Compound; Space group; Case; Theory; Remark; Result
Ti substituting for Cu at the coincidence interface of Al-terminated θ-CuAl2(001) with Ti(0001); -; one solute atom per 1.08 nm², with Ti strained 0.1% and -3.6% to fit a 3:15 surface-cell match at 15° rotation; DFT-r2SCAN; "not checked against measurements; an idealized interface, with no sites tried inside the Ti; the partner has distorted; the host has moments that may be an artifact; the interface was relaxed in a higher electronic state; may depend strongly on the coverage; the conductor would break within itself first; the fracture surfaces are metastable"; free-surface segregation energy from a substitutional site in bulk CuAl2 (negative if bound) (solute on the CuAl2 fracture surface) -0.40 eV
HCHO adsorbed on Ru(0001) precovered with 1.3 PhEt per nm²; -; 1.59 nm² cell, PhEt: ethylbenzene; RPBE//rev-vdW-DF2; the same calculation in rev-vdW-DF2 missed its lab check on clean surfaces; adsorption energy (negative if bound) -0.51 eV
Ti (titanium); P63/mmc; interstitial chlorine (Cl_{i}) diffusion, in the (001) plane, along the fastest direction, HCl and H2 at 1 bar each, hypothetical dilute solid solution with no compound phases; r²SCAN + harmonic transition-state theory; not checked against measurements; "log10 of the permeability in atoms/(m s) (100 °C) -4.1; log10 of the permeability in atoms/(m s) (400 °C) 5.3; log10 of the permeability in atoms/(m s) (800 °C) 9.7"
amorphous phase of TeO2; -; reaction Te-O + H2O → Te-OH + H-O of one molecule with one Te-O bond, one 1.86 Å bond taken as typical, in a 156° Te–O–Te linkage with 4 O on the attacked Te and 2 Te on the leaving-group O, once the product has formed; r²SCAN+rVV10; a learned potential made the glass; "Bader charge of the attacked Te 2.40 e; Bader charge of the leaving O -1.26 e; Bader charge of the molecule's O -1.24 e; Bader charge of the transferred H 0.63 e"
(-111) surface of monoclinic ZrO2, originally clean, then Cl-substituted (O replaced by 2 Cl, 5.3 per nm²); -; recoil ejection of ZrCl3 from the surface, T = 0 K, supercell area 1.33 nm², outward normal recoil of the whole ZrCl3 species, with its Zr atom 1.59 Å deeper than the topmost atom and 3 Zr–Cl bonds to the surface; PBEsol on r²SCAN geometries; not checked against measurements; frozen-atom removal energy (to take neutral ZrCl3 far away with every atom frozen) 5.94 eV
GaAlAs2 (P-4m2) with Te on 1.56% of the As sites (3.4×10²⁰ cm⁻³); -; ordered alloy, periodic array of neutral dopants, at the undoped r2SCAN lattice, no spin-orbit coupling; TASK on r²SCAN geometries; not checked against measurements; "shift of the valence band edge on doping (aligned at the host's cores) -0.023 eV; spectral weight kept by the valence band edge 99 %; share of the valence band edge on Te 1.0 %; shift of the conduction band edge on doping (aligned at the host's cores) -0.030 eV; spectral weight kept by the conduction band edge 99 %; share of the conduction band edge on Te 1.0 %"
HfZrO4 (HZO); Pc; antimony dopant on a hafnium site (Sb_{Hf}), total magnetization (μB): 1 for q = -4, 0 for q = -5; DFT-r2SCAN; "one charge is never the lowest (negative U); the same atoms are lower as another defect; an unsure charge correction; the host also self-traps holes; such energies were too low in their lab check"; vertical emission energy if radiative (hole capture at charge -5) 2.94 eV
Hf_Ru in a-Ru70Ta30; -; averaged over sites; RPBE on r²SCAN geometries; "not checked against measurements; a learned potential made the glass; some hops differ from the host atom's; only 2 sites gave a value; sites were chosen for an easy hop of the host's atom"; binding energy to a neighbouring Ru vacancy (positive if they attract) 0.81 eV
Aurivillius-phase strontium bismuth tantalate; Cmc21; lanthanum dopant on a bismuth site (La_{Bi}); r²SCAN with HSE06 band edges; "less sure for a partly filled d or f shell; the carriers may be the host's own; a charge may not be stable; the host's gap is unsure"; "transition level above valence band (+4/+2) 0.88 eV; transition level below conduction band (+4/+2) 2.88 eV; transition level above valence band (+2/0) 0.90 eV; transition level below conduction band (+2/0) 2.87 eV"
11.6 HF nm⁻² on initially bare hexagonal La2O3(0001); -; reaction HF(g) → HF(surface, split or whole), in-plane supercell area: 1.20 nm2; HSE06//r²SCAN+rVV10; "not checked against measurements; a rebuilt layer, which a real surface needn't reach"; "mean reaction energy (from zero up to this coverage) -2.09 eV; mean reaction energy (from 7.5 per nm² up to this coverage) -1.38 eV"
otherwise hydrogen-covered silicon (111) face; -; band of the antisymmetric Si-H stretch of SiH3 bonded to Si (one mode per cell) at the reacting site after the step Si2H6(g) → Si2H5* + H* (at two neighbouring top atoms (bare Si and bare Si)), slab model with a cell area of 1.2 nm²; r²SCAN+rVV10; "not checked against measurements; the product may have lower forms"; infrared intensity (per cell, field normal to the surface) 0.9 km/mol
H-Ge(111) surface with each top Ge atom singly terminated; -; etch step (*Ge)GeCl3 + HF(g) + H2O(g) → *GeH + GeCl3F(g) + H2O(g) (HF breaking the last Ge-Ge back bond, with H2O as the proton's relay), lateral cell size: 1.25 nm²; rev-vdW-DF2//r²SCAN+rVV10; r2SCAN+rVV10 missed its lab check on barriers; "activation barrier (from the adsorbed state) 2.35 eV; transition-state energy (relative to the separated reactants) 1.50 eV; reverse barrier (from the adsorbed products) 1.34 eV"
cubic boron arsenide; F-43m; iodine dopant on an arsenic site (I_{As}); DFT-HSE06; -; "distance from the I atom to its nearest neighbour, B (charge +1) 2.28 Å; displacement of the I atom from the lattice site (charge +1) 0.06 Å; distance from the I atom to its nearest neighbour, B (charge 0) 2.28 Å; displacement of the I atom from the lattice site (charge 0) 0.16 Å"
vacuum-separated ZrO2 (-111) slab containing 6 cation layers and constructed from the monoclinic structure (space group P21/c); -; no surface passivation, Lu incorporated on Zr sites of the second cation layer from the top, 2 per 44 Å² cell along with 1 oxygen vacancy; r²SCAN on r²SCAN+rVV10 geometries; "the same calculation in r2SCAN+rVV10 missed its lab check; includes a move of the O vacancy to the surface"; segregation energy from the film's middle (negative if favorable) -0.501 eV per Lu
RuSi (ruthenium monosilicide); Pm-3m; under (110)[1-11] shear, all other stress components relaxed; DFT-PBEsol; "the same calculation in r2SCAN missed its lab check; in r2SCAN an instability sets in before the peak"; ideal shear strength (first peak of the true stress) 18.6 GPa
gaseous SnEt3Cl; -; name: chlorotriethyltin; G0W0@ωB97X-D3(BJ)//ωB97X-D3(BJ); not checked against measurements; "binding energy of occupied level 2 (counted from the highest, with levels of like energy grouped) 11.2 eV; binding energy of occupied level 3 (counted from the highest, with levels of like energy grouped) 12.8 eV; binding energy of occupied level 4 (counted from the highest, with levels of like energy grouped) 13.2 eV; binding energy of occupied level 5 (counted from the highest, with levels of like energy grouped) 13.7 eV; binding energy of occupied level 6 (counted from the highest, with levels of like energy grouped) 14.8 eV; binding energy of occupied level 7 (counted from the highest, with levels of like energy grouped) 15.4 eV"